Calculated properties

## Nb6Al2C [I4/mmm, #139]
PBEsol results
energy of formation: -0.24 eV/atom